Simulation summary

formula & space group & system & functional & remark & substitution energy [eV] \\
\hline
NbMo$_7$ & R-3m, No. 166 & zirconium atom occupying a niobium lattice site (ZrNb), 1/4 substitution & r2SCAN+SOC & doubtful: it includes the strain energy of another functional's geometry & 0.29 \\
Hf4C2SbAs & P-6m2 & Nb substituting for Hf (site 1 of 2), 1 in 16 & BEEF-vdW & - & 0.56 \\
AuCuInSn$_3$ & P3m1, No. 156 & arsenic atom occupying a tin lattice site (AsSn) (site 4 of 6), 1/18 substitution & r2SCAN+SOC & doubtful: it includes the strain energy of another functional's geometry & 0.05 \\
Ag4SiO4 & P42/n & In substituting for Si, 1 in 4 & r²SCAN & - & 5.83 \\
Ru$_2$NiCu & P4/mmm, No. 123 & lithium atom occupying a copper lattice site (LiCu), 1/9 substitution & r2SCAN+rVV10 & - & 0.03 \\
Ba$_2$MgP$_2$ & Ibam, No. 72 & sulfur atom occupying a phosphorus lattice site (SP), 1/12 substitution & HSE & - & -0.80 \\
AgCuZnGeTe$_4$ & I-4, No. 82 & gallium atom occupying a zinc lattice site (GaZn), 1/5 substitution & GGA-PBEsol & - & 0.28 \\
SrAg6F8 & R-3 & O substituting for F (7-fold site), 1 in 24 & GGA-PBEsol & - & 2.05 \\
ZrSn$_2$Se$_6$ & - & phosphorus atom occupying a selenium lattice site (PSe) in a sheet, 1/24 substitution & GGA-PBEsol & - & 1.72 \\
La$_4$Bi$_3$Te & I4/mmm, No. 139 & iron atom occupying a bismuth lattice site (FeBi) (site 1 of 2), 1/12 substitution & PET-OMat-S (machine-learned potential) & - & 3.90 \\
HfSb & P213 & Nb substituting for Hf, 1 in 16 & PET-OMAD-S (machine-learned potential) & - & 0.68 \\
In$_5$Ga$_2$P$_4$As$_3$ & Cm, No. 8 & sulfur atom occupying a phosphorus lattice site (SP) (site 3 of 4), 1/12 substitution & r2SCAN+rVV10 & doubtful & 0.00 \\